DFT results

With r2SCAN, we obtain for OPdZr$_{3}$ [#63] an unscreened Drude plasma frequency ħω_p of 2.99 eV, an unscreened plasma energy (minimum over polarisation directions) of 2.53 eV, a lowest plasmon energy of 14.54 eV, a Q$_{LSP}$ (−ε′/ε″) at 633 nm of 0.02, an absorptance averaged over the solar spectrum in the opaque limit of 43 % and a luminous transmittance of a 10 nm thick film of 20 %.